When the Si vacancy on Si/Ti-terminated C54 TiSi2(100) (ideal cut, a < b < c setting) is calculated with RPBE (remark: not checked against measurements; its lowest form is Si vacancy plus Si on Ti's site plus Ti on Si's site; may depend on the cell's size; may not be converged with the cell's size; this ideal face wouldn't be stable in equilibrium), the E$_{form}$^eff (T = 300 °C, vs. bulk crystal at exact stoichiometry) is -0.63 eV. We ran rev-vdW-DF2 on the band of the rock of CH3 bonded to N (mixed with the antisymmetric deformation of CH3 bonded to N; the highest in wavenumber of 3 such; 3 modes per cell) at the reacting site after the step O-H* + Hf(NMe2)4 → O-Hf(NMe2)3* + HNMe2 on Si0.5Ge0.5(100), with OH on each dimer's Si and H on its Ge, on alternate sides of the row (1.2 nm² cell) (remark: one random arrangement of the alloy; the product may have lower forms) and found that its intensity-weighted harmonic frequency ΣI_iω_i/ΣI_i is 1241 cm^-1. We ran DFT-HSE06 on an O vacancy near the interface of amorphous SiO2 on β-Ga2O3(-201) (5.7 Å into the amorphous SiO2 from interface 1, at a site bonded to 2 Si) (remark: one site in one model; not converged with the cell's size; this method missed its lab check) and found that its (+2/0) trap energy level above the β-Ga$_{2}$O$_{3}$ valence band (E$_{T}$ − E$_{V}$) is 1.82 eV, its transition level below conduction band of β-Ga2O3 (+2/0) is 2.37 eV, its defect level (+2/0) above E$_{V}$ of a-SiO$_{2}$ is 2.51 eV and its E$_{CBM}$(a-SiO$_{2}$) − ε(+2/0) is 4.96 eV. When interstitial fluorine in rock-salt lead selenide (at the chemical-potential limit giving the lowest formation energy, Δμ(F) = -3.23 eV (elemental reference)) is calculated with r²SCAN+rVV10 with HSE06 band edges + a hydrogenic model with r²SCAN's band mass (remark: a lower state may be missing; not checked against measurements), the charge-state 0 formation energy (E$_{F}$ at the VB maximum) is 0.92 eV. We ran LC-ωPBE-D3(BJ)/SMD//B3LYP-D4 on the aqueous oxidation of the Ge-Ge bond of GeH3-GeH3 (a cluster model of germanium) by peracetic acid with HF (one-step oxidation by 1 molar preassociated etchant with 3 added explicit waters) (remark: this method missed its lab check; the change with temperature is unreliable; B3LYP-D4 and ωB97M-V disagree, so the saddle may be misplaced; ωB97M-V's barriers for Ge and SiGe are far above those from measured etch rates) and found that its decadic logarithm of the Eyring–Polanyi rate per bond in s⁻¹ at 80 °C with the pre-formed etchant complex at 1 mol dm⁻³ is -15.5. We ran DFT-PBEsol on nitrogen on the boron site in hexagonal boron nitride (D3h-symmetric configuration, charge +2, lattice fixed at experiment) and found that its ⟨d(N–N)⟩ over 3 N neighbors of the defect N is 1.347 Å. When SiH3(NMe2) adsorbed on hydroxylated tetragonal SrTiO3(001), SrO-ended, with 3.3 OH that bridge two Sr and 3.3 lattice OH per nm² (coverage 0.83 per nm², intact) is calculated with r²SCAN+rVV10 (remark: the real surface's reconstruction is left out; the surface is metastable, as it has a lower form; a bond of the surface opens), the Bader charge on the adsorbate (net, positive for electron loss) is 0.03 e and the vacuum level shift ΔE$_{vac}$ due to adsorption is 0.87 eV. We ran r²SCAN on HSE06 geometries on the complex formed by a zirconium dopant on an aluminum site and a hafnium dopant on an aluminum site in sapphire (aluminum oxide) (charge +1, spin 1/2, about C3 symmetry, nucleus: Al with 6 O at 1.81 to 1.99 Å, 2.93 Å from the atom with the most spin, mean of 3 alike) and found that its ²⁷Al quadrupolar coupling constant is 2.28 MHz and its atomic spin population (Voronoi partitioning) is 0.002 electrons. We ran DFT-HSE06 on an O atom (bonded to 4 Hf at 2.08 to 2.22 Å; 2.6 Å from the defect's centre; 2.4 Å into the monoclinic HfO2 from the interface) at an O vacancy (charge -2; 3.4 Å into the monoclinic HfO2 from the interface) in a stack of interface model of monoclinic HfO$_{2}$(001) on a-SiO$_{2}$ (remark: one small model of the interface) and found that its ground-state IAO charge of O is -0.74 e. We ran rev-vdW-DF2 on atomic H adsorbed on Al/Ni-terminated NiAl(110) precovered with 11.0 H per nm² (1.64 nm² cell) and found that its smallest bond length between H of the adsorbate and Ni of the surface is 1.75 Å and its smallest bond length between H of the adsorbate and Al of the surface is 1.84 Å. When an O atom (bonded to 2 In, 1 Ga and 1 Zn at 1.86 to 2.17 Å) in non-crystalline In–Ga–Zn oxide with [In]:[Ga]:[Zn] = 3:1:1 (non-defective cell, melt-quench realization 8) is calculated with r²SCAN with semicore states (remark: such values missed their lab check; a learned potential made the glass), the ¹⁷O quadrupolar coupling constant C_Q is 4.20 MHz. We ran r²SCAN+rVV10 on an O atom (in O4Ru; bonded to Ru, and to 2 Ga of the surface) of reacted RuO4 (split into O3Ru (on Ga and N) and O (on Ga)) on bare (10$\bar{1}$0) face of GaN (areal coverage of 1.01 per square nanometer) (remark: other products may be lower) and found that its d(O–Ru) is 2.14 Å, its shortest O–Ga bond length to the surface is 1.94 Å, its distance from O to the farthest surface Ga atom bonded to it is 2.02 Å and its Δz above the uppermost heavy atom of the adsorbate-free surface is 1.4 Å. We ran DFT-r2SCAN on an O atom (of a hydroxyl; neighbours Ga at 1.89 Å (which has 4 O), Zn at 2.10 Å (3 O), Zn at 2.44 Å (5 O); H at 0.995 Å; 1.0 Å from the defect) at an O vacancy holding two H (charge +2; as one H on metal and a hydroxyl; the missing O was bonded to 4 Zn; nearest metals Zn at 1.9 Å, Zn at 2.0 Å, Zn at 2.4 Å, Zn at 2.7 Å and Zn at 3.5 Å) in amorphous Ga-Zn mixed oxide with a molar Ga-to-Zn ratio of 1:5 (remark: not checked against measurements; a learned potential made the glass; without the cell's charged background, about 0.2 eV higher per unit of positive charge; with the core hole its sign may differ) and found that its initial-state oxygen 1s core-electron binding energy minus its mean value in the film without defects is 0.94 eV and its ΔE$_{B}$(O 1s, initial state) with respect to the same site in the defect-free cell is 1.32 eV. When HfO$_{2}$ (polar orthorhombic, Pca2_1) with Sr on 3.12% of cation sites and O-site vacancies of which 1.56% of O sites are compensating and 3.12% uncompensated (zero stress, single Hf$_{31}$SrO$_{61}$ SQS cell, homogeneous polarization switching with polar and spacer layers interchanged) is calculated with DFT-PBEsol (remark: not checked against measurements), the ΔE$_{sw}$ (switching barrier) is 70.6 meV per formula unit, the energy difference between the reversed and initial states at fixed dopant positions is 33.4 meV per formula unit and the ferroelectric polarization P$_{s}$ along c, half of the total reversal 2P_s is 48.7 μC/cm². We ran r²SCAN+rVV10 on the band of the N-C stretch of CH3 bonded to N (mixed with the N-C stretch of CH2 bonded to C and N; C-C stretch of CH3 bonded to C; the higher in wavenumber of 2 such; one mode per cell) at the reacting site after the step N-H* + Hf(NEtMe)4 → N-Hf(NEtMe)3* + HNEtMe on NH$_{2}$-functionalized (101) face of α-cristobalite SiO$_{2}$ (4.9 groups/nm²) (cell area 1.6 nm²) (remark: one of several forms of this termination; the product may have lower forms) and found that its d$_{avg}$ of the bonds involved in the stretching mode is 1.457 Å, its Cartesian interatomic force constant along the bond is 19.2 eV/Å² and its contribution of the assigned motion to the band is 41 %. When the complex formed by an aluminum vacancy and a silicon dopant on an aluminum site in AlN (aluminum nitride) (spin magnetic moments of 2 and 1 μB in charge states 0 and -1, respectively) is calculated with DFT-HSE06 (remark: such energies were too low in their lab check), the vertical emission energy for radiative electron capture at charge state 0 is 2.92 eV, the vertical absorption energy for exciting an electron from the defect at charge -1 to the conduction band is 4.26 eV, the E$_{em}$ for hole capture at q = -1 (vertical, if radiative) is 1.33 eV and the vertical excitation energy from the VBM to the defect level, initial charge state 0 is 2.68 eV. We ran r²SCAN with semicore states on a Ga atom (bonded to 4 O at 1.80 to 1.90 Å) (the lower in coupling of 2 such) in amorphous Ga-Zn mixed oxide with a molar Ga-to-Zn ratio of 2:1 (non-defective cell, melt-quench realization 6) (remark: such values missed their lab check; a learned potential made the glass) and found that its ⁷¹Ga quadrupolar coupling constant C_Q is -25.9 MHz. When H2 adsorbed on Mo(321) precovered with 1.8 PhEt per nm² (1.67 nm² cell, PhEt: ethylbenzene) is calculated with r²SCAN+rVV10//rev-vdW-DF2 (remark: the same calculation in rev-vdW-DF2 missed its lab check on clean surfaces; it may split as it lands; the clean surface's cell may differ in width), the adsorption energy relative to that on the clean surface (positive = destabilized) is 0.15 eV. We ran rev-vdW-DF2//r²SCAN+rVV10 on the reaction NMe2* → NMe* + CH3* (ligand's decomposition on a metal; following HNMe2 → NMe2* + H) on unpassivated Co(0001) surface (0.84 nm² surface cell) (remark: not checked against measurements) and found that its reaction energy is -0.46 eV and its reaction energy to the product, at the best site found is -0.56 eV. We ran G0W0@r²SCAN + r²SCAN relaxation energies on a germanium dopant on a selenium site in ordered ZnSe$_{0.25}$S$_{0.75}$ (No. 215) (ordered phase of the alloy) (remark: the host's gap may be too narrow; not converged with the cell's size; not checked against measurements) and found that its transition level ε(2-/-) measured from the VBM is 2.73 eV. When the gas-phase formation of WOBrCl$_{3}$ and HCl from WOCl$_{4}$ and HBr by protonolysis is calculated with r²SCAN-D4//ωB97X-D3(BJ) (remark: the same calculation in ωB97M-V missed its lab check on transition metals' reaction enthalpies), the H(products) − H(reactants) at 298 K is 1.6 kJ/mol. When an O vacancy with added F near the interface of Al2O3 on GaN(0001) (1.1 Å into the amorphous Al2O3 from interface 1, the Ga face, (0001), of GaN against Al2O3) is calculated with TASK (remark: one site in one model; shallow levels aren't counted; includes a wider rearrangement of the stack; its depth differs with its charge), the equilibrium trap charge state with the Fermi level at E$_{v}$ of GaN is 1 e and the q(E$_{F}$ = E$_{CBM}$), GaN is -1 e. When the reaction TiCp2* → Ti(Cp)* + (Cp)* on Si/Ti-terminated Ti5Si3(0001) is calculated with harmonic transition-state theory on rev-vdW-DF2 (remark: this method missed its lab check on barriers; the program warned about an electronic state), the log10 of the rate constant of the forward reaction in s⁻¹ at 200 °C is 5.3, the log10 of the rate constant of the forward reaction in s⁻¹ at 300 °C is 6.7, the log10 of the rate constant of the forward reaction in s⁻¹ at 400 °C is 7.7 and the log₁₀(k_−1/s⁻¹), reverse step, per site with θ = 1 for each reacting adsorbate, T = 300 °C is 5.6. We ran transition-state theory on r²SCAN+rVV10 with PBEsol's prefactor on a single Al adatom at an A step (with a square microfacet) of Pd(111) (remark: this method missed its lab check on barriers; the adatom is metastable, as it's lower once it enters or rearranges the surface; the slab's magnetism may be an artefact) and found that its jump rate per path parallel to the step at its foot, 25 °C is 700 s⁻¹, its jump rate per path parallel to the step at its foot, 100 °C is 71000 s⁻¹, its jump rate per path parallel to the step at its foot, 250 °C is 1.4e+07 s⁻¹ and its jump rate per path parallel to the step at its foot, 400 °C is 2.6e+08 s⁻¹.